Calculated properties

When YHf2Rh3 [P4/mmm] is calculated with BEEF-vdW, the density of states within about 0.2 eV of the Fermi level is 0.826 states/eV per atom.
We ran HSE12 on tetragonal Ga1 Pt1 Sc1 Ti1 [No. 99] and found that its density of states within about 0.2 eV of the Fermi level is 0.261 states/eV per atom and its mean Fermi velocity is 3.184 10⁵ m/s.
We ran r²SCAN on rhombohedral Al1 As5 Ga2 Tl2 [No. 160] (keeping the Tl2Ga2AlSb5 lattice) and found that its density of states within about 0.2 eV of the Fermi level is 0.062 states/eV per atom.
When Ba2LaZrO6 [C2/m] (at 8 GPa) is calculated with r²SCAN, the density of states within about 0.2 eV of the Fermi level is 0.832 states/eV per atom.
We ran r2SCAN+SOC on orthorhombic elemental gallium (Ga) [No. 63] and found that its density of states within about 0.2 eV of the Fermi level is 0.321 states/eV per atom and its mean Fermi velocity is 14.85 10⁵ m/s.
When tetragonal Nb4 Ta3 [No. 139] ((110) in-plane biaxial strain of +0.75%) is calculated with optB86b-vdW, the density of states within about 0.2 eV of the Fermi level is 1.527 states/eV per atom.
We ran MS2 on orthorhombic Al2 Ru1 Zr1 [No. 63] and found that its density of states within about 0.2 eV of the Fermi level is 0.834 states/eV per atom.
When MgRhPdZn [F-43m] is calculated with r²SCAN, the density of states within about 0.2 eV of the Fermi level is 0.294 states/eV per atom and the mean Fermi velocity is 6.938 10⁵ m/s.
We ran WC on hexagonal Au3 Sn1 [No. 194] and found that its density of states within about 0.2 eV of the Fermi level is 0.276 states/eV per atom.
When rhombohedral In2 S1 Y2 [No. 166] is calculated with OFR2, the density of states within about 0.2 eV of the Fermi level is 0.615 states/eV per atom.
We ran LDA on monoclinic Ca1 Lu1 Mg1 O6 W1 [No. 8] (keeping the CaMgScWO6 lattice) and found that its density of states within about 0.2 eV of the Fermi level is 0.485 states/eV per atom.
We ran r²SCAN on tetragonal Co2 Ge2 Zr1 [No. 139] ((110) in-plane biaxial strain of +1.6%) and found that its density of states within about 0.2 eV of the Fermi level is 0.535 states/eV per atom, its energy relative to the unstrained cell is 7.908 meV/atom and its mean in-plane stress, positive in tension is 5.311 GPa.
We ran LDA on tetragonal Cu2 Sc3 Zn1 [No. 123] and found that its density of states within about 0.2 eV of the Fermi level is 0.754 states/eV per atom.
We ran r²SCAN on Ir2Cu2Pd [R-3m] and found that its density of states within about 0.2 eV of the Fermi level is 0.727 states/eV per atom.
We ran PBEsol on rhombohedral Al2 As2 In3 N3 [No. 160] (remark: doubtful) and found that its density of states within about 0.2 eV of the Fermi level is 0.170 states/eV per atom.
We ran PBEsol on rhombohedral Mg3 Zr2 [No. 166] (biaxially strained by +3% in the (0001) plane, cell otherwise fixed) and found that its density of states within about 0.2 eV of the Fermi level is 0.716 states/eV per atom, its energy relative to the unstrained cell is 15.14 meV/atom and its mean in-plane stress, positive in tension is 3.528 GPa.